Calculated properties

- ordered GaAs0.25P0.75 (P-43m), free carriers (electrons): HSE06+SOC Seebeck coefficient (1e+18 cm⁻³ doping, 600 K) -469 μV/K, Seebeck coefficient (1e+19 cm⁻³ doping, 600 K) -280 μV/K, Seebeck coefficient (1e+20 cm⁻³ doping, 600 K) -152 μV/K, Seebeck coefficient (1e+21 cm⁻³ doping, 600 K) -109 μV/K
- SrCa2Te3 (P-3m1), electrons: r2SCAN+SOC Seebeck coefficient (1e+18 cm⁻³ doping, 600 K) -576 μV/K, Seebeck coefficient (1e+19 cm⁻³ doping, 600 K) -378 μV/K, Seebeck coefficient (1e+20 cm⁻³ doping, 600 K) -190 μV/K, Seebeck coefficient (1e+21 cm⁻³ doping, 600 K) -58 μV/K
- AuSn2As3 (Cc), free carriers (electrons): r2SCAN+SOC (remark: The undoped crystal's own electrons and holes change the coefficient by 10 μV/K or more up to 10²⁰ per cm³ at 300 K, up to 10²⁰ at 600 K and up to 10²⁰ at 900 K, and the second set's often at heavier doping and lower temperature too. Those values hang on the overlap, and on giving electrons and holes the same relaxation time. r2SCAN can close a real gap. HSE06 gives these bands no gap) Seebeck coefficient (1e+18 cm⁻³ doping, 600 K) -24 μV/K, Seebeck coefficient (1e+19 cm⁻³ doping, 600 K) -25 μV/K, Seebeck coefficient (1e+20 cm⁻³ doping, 600 K) -37 μV/K, Seebeck coefficient (1e+21 cm⁻³ doping, 600 K) -52 μV/K
- SrIr2Ge2 (I4/mmm), holes: r2SCAN+SOC (remark: The undoped crystal's own electrons and holes change the coefficient by 10 μV/K or more up to 10²¹ per cm³ at 300 K, up to 10²¹ at 600 K and up to 10²¹ at 900 K, and the second set's often at heavier doping and lower temperature too. Those values, of which some even have their sign reversed, hang on the overlap, and on giving electrons and holes the same relaxation time. HSE06 gives these bands no gap) Seebeck coefficient (1e+18 cm⁻³ doping, 600 K) -1 μV/K, Seebeck coefficient (1e+19 cm⁻³ doping, 600 K) -1 μV/K, Seebeck coefficient (1e+20 cm⁻³ doping, 600 K) -1 μV/K, Seebeck coefficient (1e+21 cm⁻³ doping, 600 K) -1 μV/K
- Ag2HfAs2O6 (C2/m), hole transport: HSE06+SOC Seebeck coefficient (1e+18 cm⁻³ doping, 600 K) 588 μV/K, Seebeck coefficient (1e+19 cm⁻³ doping, 600 K) 391 μV/K, Seebeck coefficient (1e+20 cm⁻³ doping, 600 K) 204 μV/K, Seebeck coefficient (1e+21 cm⁻³ doping, 600 K) 73 μV/K
- Ca4PdO6 (R-3c), hole transport: r2SCAN+SOC Seebeck coefficient (1e+18 cm⁻³ doping, 600 K) 822 μV/K, Seebeck coefficient (1e+19 cm⁻³ doping, 600 K) 624 μV/K, Seebeck coefficient (1e+20 cm⁻³ doping, 600 K) 425 μV/K, Seebeck coefficient (1e+21 cm⁻³ doping, 600 K) 228 μV/K
- wurtzite indium(III) arsenide, free carriers (electrons): HSE06+SOC Seebeck coefficient (1e+18 cm⁻³ doping, 600 K) -170 μV/K, Seebeck coefficient (1e+19 cm⁻³ doping, 600 K) -65 μV/K
- β-BaCu4S3, free carriers (electrons): r2SCAN+SOC (remark: The undoped crystal's own electrons and holes change the coefficient by 10 μV/K or more up to 10¹⁸ per cm³ at 300 K, up to 10¹⁹ at 600 K and up to 10¹⁹ at 900 K, and the second set's often at heavier doping and lower temperature too. Those values hang on the gap, and on giving electrons and holes the same relaxation time. r2SCAN usually makes a gap too narrow. HSE06 gives these bands a gap of 0.88 eV) Seebeck coefficient (1e+18 cm⁻³ doping, 600 K) -61 μV/K, Seebeck coefficient (1e+19 cm⁻³ doping, 600 K) -186 μV/K, Seebeck coefficient (1e+20 cm⁻³ doping, 600 K) -99 μV/K